Simulation summary

the reaction TiI4* → TiI3* + I* on Al-terminated γ-TiAl(110) precovered with 3.7 CH3CH(CH2)CH3 per nm² (1.37 nm² of surface per periodic cell) was studied in harmonic transition-state theory on rev-vdW-DF2 (remark: this method missed its lab check on clean surfaces' barriers; the surface itself rearranges; an adsorbed state may be short-lived; the layer rearranges into a higher form than its reference, and a lower one may exist; may include a further rebuilding of the surface; may be too fast, as any rise to the separated fragments isn't counted; DFT didn't follow the whole path), where its lg(k_fwd/s⁻¹) at 200 °C equals -3.3, its lg(k_fwd/s⁻¹) at 300 °C equals -0.8 and its lg(k_fwd/s⁻¹) at 400 °C equals 1.1.
Within harmonic transition-state theory on r2SCAN+rVV10//rev-vdW-DF2, conversion of the ring species cyclo[C(CH₂CH₃)CH₂CH₂CH₂CH₂]* to cyclo[C(CH₂CH₃)CH₂CH₂CH₂CH]* with release of H* onto Rh(100) (remark: the same calculation in rev-vdW-DF2 missed its lab check on barriers) is found to have a lg(k_fwd/s⁻¹) at 200 °C of 13.0, a lg(k_fwd/s⁻¹) at 300 °C of 13.1, a lg(k_fwd/s⁻¹) at 400 °C of 13.1 and a log10 k_b (s⁻¹ per site, unit coverages) at 300 °C of 5.8.
Within harmonic transition-state theory on optB88-vdW//rev-vdW-DF2, CH₂N* → CH₂* + N* on Al/Cu-terminated θ-CuAl₂(101) (remark: the same calculation in rev-vdW-DF2 missed its lab check on barriers) is found to have a lg(k_fwd/s⁻¹) at 200 °C of 0.6, a lg(k_fwd/s⁻¹) at 300 °C of 2.9 and a lg(k_fwd/s⁻¹) at 400 °C of 4.5.
Within harmonic transition-state theory on rev-vdW-DF2, Si₂H₆* → SiH₃SiH₂* + H* on Co/Si-terminated CoSi(100) with 2.6 acac per nm² (1.56 nm² cell, acac: acetylacetonate) (remark: this method missed its lab check on clean surfaces' barriers; the surface itself rearranges; the layer rearranges into a higher form than its reference, and a lower one may exist; it may split as it lands) is found to have a lg(k_fwd/s⁻¹) at 200 °C of 10.5, a lg(k_fwd/s⁻¹) at 300 °C of 11.0 and a lg(k_fwd/s⁻¹) at 400 °C of 11.3.
Within harmonic transition-state theory on rev-vdW-DF2, the reaction Ru(chd)(CO)* → Ru(chd)* + CO* on Ru(0001) (chd: 1,3-cyclohexadiene) (remark: this method missed its lab check on barriers; an adsorbate's ring lies on the surface, and has nearly left its metal) is found to have a lg(k_fwd/s⁻¹) at 200 °C of 7.9, a lg(k_fwd/s⁻¹) at 300 °C of 9.0 and a lg(k_fwd/s⁻¹) at 400 °C of 9.7.
Within harmonic transition-state theory on rev-vdW-DF2, the surface reaction SiH₄_ad → SiH₃_ad + H_ad on Si-terminated NbSi₂(101̄2) in the presence of 16.3 coadsorbed F per nm² (1.53 nm² of surface per periodic cell) (remark: this method missed its lab check on clean surfaces' barriers; the surface itself rearranges; it may split as it lands; the layer has a lower arrangement that the search missed; the layer rearranges into a higher form than its reference, and a lower one may exist; may include a further rebuilding of the surface) is found to have a lg(k_fwd/s⁻¹) at 200 °C of -5.4, a lg(k_fwd/s⁻¹) at 300 °C of -2.6 and a lg(k_fwd/s⁻¹) at 400 °C of -0.6.
the elementary step H₂O₂* → 2OH* on the Co(0001) surface was studied in harmonic transition-state theory on r2SCAN+rVV10//rev-vdW-DF2 (remark: the same calculation in rev-vdW-DF2 missed its lab check on barriers; only an estimate, as no saddle converged), where its lg(k_fwd/s⁻¹) at 200 °C equals 12.1, its lg(k_fwd/s⁻¹) at 300 °C equals 12.4, its lg(k_fwd/s⁻¹) at 400 °C equals 12.6, its log10 k_b (s⁻¹ per site, unit coverages) at 300 °C equals -27.3 and its log10 of the reactive sticking probability at 300 °C equals 0.0.
Within harmonic transition-state theory on r2SCAN+rVV10//rev-vdW-DF2, CH₃CH₂OH* → CH₃CHOH* + H* on Mo(110) precovered with 1.7 C₆H₆/nm² (1.75 nm² of surface per periodic cell) (remark: the same calculation in rev-vdW-DF2 missed its lab check on clean surfaces' barriers) is found to have a lg(k_fwd/s⁻¹) at 200 °C of 7.3, a lg(k_fwd/s⁻¹) at 300 °C of 8.2, a lg(k_fwd/s⁻¹) at 400 °C of 8.8 and a log10 k_b (s⁻¹ per site, unit coverages) at 300 °C of 3.1.